At the PBEsol ΔSCF on r²SCAN+rVV10 geometries level, a Mg atom (bonded to 3 C, and to 3 Co of the surface) of intact adsorbed MgCp2 on bare Co(0001) (coverage 1.19 per nm²) (remark: not checked against measurements; partly dissociated, with a bond stretched by over 18%; at best metastable, as a reacted form is lower) shows a core-level Mg 2p3/2 binding-energy shift (relative to Mg bonded to 10 C in gaseous MgCp2, after adding the adsorbate-free surface's work function) of -1.47 eV.
According to r²SCAN ΔSCF on r²SCAN+rVV10 geometries, a surface Mg atom (bonded to 5 O, and to N of the adsorbate; 0.1 Å above the adsorbate-free surface's top heavy atom; Mg-O 2.07 to 2.22 Å, Mg-adsorbate N 2.18 Å; one of 2 alike) beside intact adsorbed W(NtBu)2(NMe2)2 on bare (100) face of MgO (areal coverage of 0.57 per square nanometer) (remark: its lab check passed, but had no case like this) has a core-level Mg 2p3/2 binding-energy shift (relative to the substrate's own line) of 0.16 eV, an initial-state part of the Mg 2p3/2 shift (relative to the substrate's own line) of 0.16 eV and a final-state (screening) part of the Mg 2p3/2 shift (relative to the substrate's own line) of 0.00 eV.
According to r²SCAN ΔSCF on r²SCAN+rVV10 geometries, a Mg atom (bonded to 5 C, and to 2 Ni and Al of the surface) of adsorbed MgCp2 (with a ligand detached from its metal) on bare (110) face of NiAl (areal coverage of 1.08 per square nanometer) (remark: not checked against measurements; partly dissociated, with a bond stretched by over 18%) has a core-level Mg 2p3/2 binding-energy shift (relative to Mg bonded to 10 C in gaseous MgCp2, after adding the adsorbate-free surface's work function) of -1.42 eV, an initial-state part of the Mg 2p3/2 shift (relative to Mg bonded to 10 C in gaseous MgCp2, after adding the adsorbate-free surface's work function) of 1.08 eV and a final-state (screening) part of the Mg 2p3/2 shift (relative to Mg bonded to 10 C in gaseous MgCp2, after adding the adsorbate-free surface's work function) of -2.50 eV.